DFT results

compound	system	functional	remark	log10 of the rate constant of the reverse reaction in s⁻¹ at 250 °C
Si(100)-(2×1), with one H on each dimer atom, carrying the product of MoOCl4 → MoOCl3* + Cl* (opening one of the surface's Si-Si bonds)	reaction MoCl3(μ-O)* + H2 → MoHCl2(μ-O)* + HCl, 1.18 nm² cell, gas at 10 Pa	transition-state theory on HSE06-D3(BJ)//r²SCAN+rVV10	not checked against measurements; a lower path may exist; other bonds change too; the precursor's own reaction is doubtful	7.7